Calculated properties

- rhombohedral CaMgTi2O6 (R3): DFT-r2SCAN compression modulus 160 GPa
- cubic Zr3SnH (Pm-3m): MACE-MPA-0 (machine-learned potential) (remark: doubtful: the cell is unstable against strain in DFT) compression modulus 133 GPa
- rhombohedral Y2VAu3 (R-3m): DFT-PBEsol compression modulus 108 GPa
- hexagonal Zr3Ag3Cu2 (P-62m): EAM (force field) (remark: doubtful: it relaxed to a cell whose proportions differ from the given one's by over 8%) compression modulus 122 GPa
- CaS2 (C2/c): MACE-MPA-0 (machine-learned potential) compression modulus 47 GPa
- hexagonal Ca3Al (P-6m2): MACE-MPA-0 (machine-learned potential) compression modulus 21 GPa
- tetragonal ZrTi3Ag2Cu2 (I4mm): EAM (force field) (remark: doubtful: it relaxed to a cell whose proportions differ from the given one's by over 8%) compression modulus 102 GPa
- AgCu2AlS4 (I-42m): PET-OMat-S (machine-learned potential) compression modulus 74 GPa
- cubic Co2FePb (Fm-3m): DFT-PBEsol compression modulus 161 GPa
- Ba2Ag3Ga (Pmm2): DFT-PBEsol compression modulus 38 GPa
- CdSn3S4 (P4/mmm): DFT-HSE06 compression modulus 58 GPa
- cubic Ba2AlNbO6 (barium aluminum niobate) (Fm-3m): PET-OMat-S (machine-learned potential) compression modulus 158 GPa
- Cu2HgSiSe2S2 (Fmm2): PET-MAD-S 1.6 (machine-learned potential) compression modulus 66 GPa
- CoAl2 (P4/mmm): DFT (LDA) compression modulus 139 GPa
- orthorhombic SrPt3O6 (Cmmm): DFT-PBEsol compression modulus 198 GPa
- CsBiS2 (R-3m): MACE-MPA-0 (machine-learned potential) compression modulus 35 GPa
- Ta4Rh3Au (I4/mmm): PET-OMat-S (machine-learned potential) compression modulus 218 GPa
- monoclinic Ti4MoWAl6 (C2/m): DFT-PBEsol compression modulus 141 GPa
- orthorhombic HgZn4S3Te2 (Imm2): DFT-PBEsol compression modulus 62 GPa
- orthorhombic Au2Ag3 (Immm): SevenNet-l3i5 (machine-learned potential) compression modulus 109 GPa
- rhombohedral MgTaN2 (R-3m): DFT-PBEsol compression modulus 231 GPa
- cubic TiRu3 (Pm-3m): DFT-r2SCAN compression modulus 269 GPa
- monoclinic Al3Bi2SbO6 (C2/m): DFT-PBEsol compression modulus 148 GPa
- tetragonal MgCu2Al3 (P4/mmm): DFT-PBEsol compression modulus 92 GPa